First-principles data

r²SCAN+rVV10 on rescaled PBEsol geometries predicts that the densely packed step exposing a triangular microfacet (step B) on the (111) facet of Ni [Fm-3m] (obtained from the unreconstructed stepped (775) surface with single-layer steps and 13.4 Å terraces) (remark: this method missed its lab check) has a step energy per repeat unit along the edge of 417 meV and a step line energy of 169.9 meV/Å.